Simulation summary

Q: What does HSE06 give for Sn₃Pb₃SeSTe₄ in Pm (1 + 1 superlattice)?
A: The crystallographic density Dx is 6.985 g/cm³, the mean NN distance is 2.951 Å, the cell parameter a is 7.708 Å, the lattice parameter b is 4.434 Å, the c is 11.12 Å and the lattice parameter β (conventional cell) is 90.09 degrees.